- Pr2Ga [Pnma]: r²SCAN maximum ρλ over the transport axes 34.3 ×10⁻¹⁶ Ω m²
- hexagonal Sc$_3$Ni$_2$Ag$_3$ [P$\bar{6}$2m, #189]: r²SCAN maximum ρλ over the transport axes 13.3 ×10⁻¹⁶ Ω m²
- hexagonal LiZnGe [P$\bar{6}$m2, #187]: r²SCAN maximum ρλ over the transport axes 57.5 ×10⁻¹⁶ Ω m²
- Pd8CuSi2 [C2/m]: r²SCAN maximum ρλ over the transport axes 15.9 ×10⁻¹⁶ Ω m²